DFT results

When orthorhombic Sr₂IrPtN₂ (Pmmm, No. 47) is calculated with HISS, the D(E) averaged from about 0.4 eV below to about 0.4 eV above EF is 0.222 states/eV per atom.

We ran HSE06 on Pd3CuNi2In6 (R-3) and found that its D(E) averaged from about 0.4 eV below to about 0.4 eV above EF is 0.346 states/eV per atom.

We ran HSE06 on half-Heusler HfPdSn (+2.4% biaxial strain in (111), no Poisson relaxation) and found that its computed Eg is 0.42 eV.

When tetragonal YZrIr₂Al (I4̄m2, No. 119) is calculated with MACE-MPA-0 (machine-learned potential), the lowest zone-center optical phonon frequency (negative if imaginary) is 74.77 cm-1.

When orthorhombic Mg₂PbSnTe₄ (Pmm2, No. 25) is calculated with PBEsol, the directionally averaged hole effective mass (harmonic mean) is 0.210 m_0, the Hill shear modulus is 25.97 GPa, the Young's modulus E in the Hill approximation is 65.85 GPa, the Poisson's ratio (Hill) is 0.268 and the longitudinal wave velocity of the polycrystalline aggregate is 3.611 km s⁻¹.

When cubic Y₂Pt₆B (Fm3̄m, No. 225) is calculated with SevenNet-l3i5 (machine-learned potential), the mean atomic volume is 16.7 Å^3/atom.

We ran r2SCAN on tetragonal KAuSe₂ (P4/mbm, No. 127) and found that its static relative permittivity is 10.0.

When Cu3NbS2Te2 (Cmm2) (on the lattice of Cu3VS2Te2) is calculated with MS-PBEl, the computed Eg is 1.08 eV.

When tetragonal Pd₄Zn₂CdSn (P4/mmm, No. 123) is calculated with PBEsol, the D(E) averaged from about 0.2 eV below to about 0.2 eV above EF is 0.385 states/eV per atom.

When WMoSiN (Pmm2) is calculated with PET-MAD-S 1.6 (machine-learned potential), the compression modulus is 250 GPa.

We ran PBEsol on cubic SrGeBr₆ (Fm3̄m, No. 225) and found that its Poisson's ratio (Hill) is 0.383.

When Ba2InO3Br (P4/nmm) is calculated with r2SCAN (remark: without LO-TO splitting), the highest optical phonon frequency at Γ is 577 cm-1.